DFT results

Q: What does rev-vdW-DF2 give for CH$_2$OH on the (111) surface of rhodium?
A: The shortest bond from adsorbate C to surface Rh is 2.06 Å, the shortest bond from adsorbate O to surface Rh is 2.23 Å, the C-H bond length within the adsorbate is 1.10 Å, the C-O bond length within the adsorbate is 1.46 Å and the O-H bond length within the adsorbate is 0.98 Å.